r²SCAN+rVV10 gives an Ag atom occupying an Ir lattice site (site 2 of 2) in V<sub>3</sub>MnIr<sub>4</sub> (Cmmm) (1 in 16) (remark: doubtful: it includes the strain energy of another functional's geometry) a ΔE<sub>sub</sub> of 2.63 eV.
HSE06 predicts that Cl substituting for O (site 2 of 5) in MgZn4O5 (R3m) (1 in 20) (remark: doubtful: it includes the strain energy of another functional's geometry) has a ΔE<sub>sub</sub> of 2.92 eV.
r²SCAN predicts that a P atom occupying a Se lattice site in rock-salt tin selenide (1 in 16) (remark: doubtful) has a ΔE<sub>sub</sub> of 1.06 eV.
OFR2 gives Ag substituting for Ca in CaScAuSe3 (P21/m) (1 in 4) (remark: doubtful: it includes the strain energy of another functional's geometry) a ΔE<sub>sub</sub> of 4.10 eV.
r²SCAN+rVV10 predicts that Fe substituting for Ga (site 3 of 4) in Ga4Al3P2As5 (R3m) (1 in 12) has a ΔE<sub>sub</sub> of 1.73 eV.
HSE06 predicts that an As atom occupying a Ge lattice site in Ta<sub>4</sub>AlGe (I422) (1 in 4) has a ΔE<sub>sub</sub> of -0.16 eV.
rVV10 predicts that a Ni atom occupying an As lattice site in BaSbAs (P3m1) (1 in 9) (remark: doubtful: it includes the strain energy of another functional's geometry) has a ΔE<sub>sub</sub> of 0.43 eV.
HSE06 gives a Se atom occupying a P lattice site (site 2 of 4) in In<sub>6</sub>GaP<sub>7</sub> (P1) (1 in 14) (remark: doubtful: it includes the strain energy of another functional's geometry) a ΔE<sub>sub</sub> of 0.67 eV.
PBEsol gives a Cl atom occupying an O lattice site (site 2 of 2) in TiSn<sub>2</sub>O<sub>6</sub> (P4<sub>2</sub>/mnm) (1 in 24) a ΔE<sub>sub</sub> of 3.43 eV.
PBEsol gives a S atom occupying an O lattice site in modified-fluorite ruthenium dioxide (1 in 32) a ΔE<sub>sub</sub> of 2.40 eV.
r²SCAN+SOC predicts that a Hf atom occupying a Zr lattice site in Zr<sub>2</sub>N<sub>2</sub>Te (P-3m1) (1 in 12) (remark: doubtful: it includes the strain energy of another functional's geometry) has a ΔE<sub>sub</sub> of 0.07 eV.
PET-MAD-S 1.6 (machine-learned potential) predicts that a B atom occupying a N lattice site in delta′-niobium nitride (1 in 18) has a ΔE<sub>sub</sub> of 1.50 eV.